{"formula": "tetragonal Sc₂Pt₉Sb", "sg": "P4/mmm, No. 123", "xc": "DFT (r2SCAN)", "3d orbital population per Sc atom (occupied states)": 1.8, "mean energy of the filled scandium 3d states measured from the Fermi level [eV]": -3.28, "5d orbital population per Pt atom (occupied states)": 9.0, "mean energy of the filled platinum 5d states measured from the Fermi level [eV]": -3.48, "5s orbital population per Sb atom (occupied states)": 1.7, "mean energy of the filled antimony 5s states measured from the Fermi level [eV]": -10.32}
{"formula": "monoclinic K₂Tl₃NpS₆", "sg": "C2/m, No. 12", "xc": "r2SCAN+rVV10", "5f orbital population per Np atom (occupied states)": 3.9, "occupied Np 5f band centre relative to the VBM [eV]": -0.93, "3p orbital population per S atom (occupied states)": 4.5, "occupied S 3p band centre relative to the VBM [eV]": -1.49}
{"formula": "tetragonal Cu₆GeSi", "sg": "P4/mmm, No. 123", "xc": "DFT (r2SCAN)", "3d orbital population per Cu atom (occupied states)": 9.7, "mean energy of the filled copper 3d states measured from the Fermi level [eV]": -3.58, "4s orbital population per Ge atom (occupied states)": 1.6, "mean energy of the filled germanium 4s states measured from the Fermi level [eV]": -9.11, "4p orbital population per Ge atom (occupied states)": 3.4, "mean energy of the filled germanium 4p states measured from the Fermi level [eV]": -4.30}
{"formula": "Ag2CuSn", "sg": "F-43m", "xc": "DFT (r2SCAN)", "5p orbital population per Sn atom (occupied states)": 3.4, "mean energy of the filled tin 5p states measured from the Fermi level [eV]": -3.58}
{"formula": "cubic U₄PdGa₁₂", "sg": "Im3̄m, No. 229", "xc": "DFT (r2SCAN)", "4s orbital population per Ga atom (occupied states)": 1.0, "mean energy of the filled gallium 4s states measured from the Fermi level [eV]": -6.37, "4p orbital population per Ga atom (occupied states)": 1.8, "mean energy of the filled gallium 4p states measured from the Fermi level [eV]": -3.26}
{"formula": "Nb2RhZn", "sg": "P4/mmm", "xc": "DFT (r2SCAN)", "4d orbital population per Nb atom (occupied states)": 4.4, "mean energy of the filled niobium 4d states measured from the Fermi level [eV]": -2.33, "4d orbital population per Rh atom (occupied states)": 8.3, "mean energy of the filled rhodium 4d states measured from the Fermi level [eV]": -3.03, "3d orbital population per Zn atom (occupied states)": 9.9, "mean energy of the filled zinc 3d states measured from the Fermi level [eV]": -7.44}
{"formula": "hexagonal Zr₃CoIr₂Al₃", "sg": "P6̄2m, No. 189", "xc": "DFT (r2SCAN)", "4d orbital population per Zr atom (occupied states)": 3.0, "mean energy of the filled zirconium 4d states measured from the Fermi level [eV]": -2.69, "3d orbital population per Co atom (occupied states)": 8.0, "mean energy of the filled cobalt 3d states measured from the Fermi level [eV]": -1.65, "5d orbital population per Ir atom (occupied states)": 8.0, "mean energy of the filled iridium 5d states measured from the Fermi level [eV]": -3.23}
{"formula": "rhombohedral EuZrP₂", "sg": "R3̄m, No. 166", "xc": "DFT (r2SCAN)", "5d orbital population per Eu atom (occupied states)": 1.9, "4f orbital population per Eu atom (occupied states)": 6.7, "mean energy of the filled europium 4f states measured from the Fermi level [eV]": -0.30, "4d orbital population per Zr atom (occupied states)": 2.8, "3p orbital population per P atom (occupied states)": 3.8, "mean energy of the filled phosphorus 3p states measured from the Fermi level [eV]": -2.71}
{"formula": "trigonal Fr₃RbTe₂O₈", "sg": "P3̄m1, No. 164", "xc": "DFT (r2SCAN)", "2p orbital population per O atom (occupied states)": 5.0, "occupied O 2p band centre relative to the VBM [eV]": -1.09}
{"formula": "monoclinic CsTlHgCl₄", "sg": "P2₁/m, No. 11", "xc": "r2SCAN+rVV10", "5p orbital population per Cs atom (occupied states)": 6.0, "occupied Cs 5p band centre relative to the VBM [eV]": -6.52, "6s orbital population per Tl atom (occupied states)": 1.9, "occupied Tl 6s band centre relative to the VBM [eV]": -2.91, "6p orbital population per Tl atom (occupied states)": 0.8, "5d orbital population per Hg atom (occupied states)": 9.9}
{"formula": "monoclinic RbBiP₄O₁₂", "sg": "C2/c, No. 15", "xc": "DFT (r2SCAN)", "4p orbital population per Rb atom (occupied states)": 6.0, "occupied Rb 4p band centre relative to the VBM [eV]": -8.22, "6s orbital population per Bi atom (occupied states)": 1.9, "occupied Bi 6s band centre relative to the VBM [eV]": -7.32, "6p orbital population per Bi atom (occupied states)": 1.1, "occupied Bi 6p band centre relative to the VBM [eV]": -4.87}
{"formula": "orthorhombic C₁₀H₄S₄", "sg": "C222₁, No. 20", "xc": "r2SCAN+rVV10", "2p orbital population per C atom (occupied states)": 3.1, "1s orbital population per H atom (occupied states)": 0.7, "occupied H 1s band centre relative to the VBM [eV]": -6.79, "3p orbital population per S atom (occupied states)": 3.9, "occupied S 3p band centre relative to the VBM [eV]": -4.25}
{"formula": "cubic Sc₄Rh₇Si₆", "sg": "Im3̄m, No. 229", "xc": "DFT (r2SCAN)", "3d orbital population per Sc atom (occupied states)": 1.8, "mean energy of the filled scandium 3d states measured from the Fermi level [eV]": -2.60, "4d orbital population per Rh atom (occupied states)": 8.4, "mean energy of the filled rhodium 4d states measured from the Fermi level [eV]": -2.98, "3p orbital population per Si atom (occupied states)": 2.9, "mean energy of the filled silicon 3p states measured from the Fermi level [eV]": -3.47}
{"formula": "orthorhombic ZrPd₆Au₅", "sg": "Cmmm, No. 65", "xc": "DFT (r2SCAN)", "4d orbital population per Zr atom (occupied states)": 2.7, "mean energy of the filled zirconium 4d states measured from the Fermi level [eV]": -3.37, "4d orbital population per Pd atom (occupied states)": 9.4, "mean energy of the filled palladium 4d states measured from the Fermi level [eV]": -2.59, "5d orbital population per Au atom (occupied states)": 9.7, "mean energy of the filled gold 5d states measured from the Fermi level [eV]": -4.28}
{"formula": "cubic HfMn₄Ga", "sg": "F4̄3m, No. 216", "xc": "DFT (r2SCAN)", "4p orbital population per Ga atom (occupied states)": 2.7, "mean energy of the filled gallium 4p states measured from the Fermi level [eV]": -3.42}
{"formula": "orthorhombic Ba₂AgZn", "sg": "Amm2, No. 38", "xc": "DFT (r2SCAN)", "5p orbital population per Ba atom (occupied states)": 6.0, "mean energy of the filled barium 5p states measured from the Fermi level [eV]": -14.43, "4d orbital population per Ag atom (occupied states)": 9.9, "mean energy of the filled silver 4d states measured from the Fermi level [eV]": -5.00, "3d orbital population per Zn atom (occupied states)": 10, "mean energy of the filled zinc 3d states measured from the Fermi level [eV]": -7.38}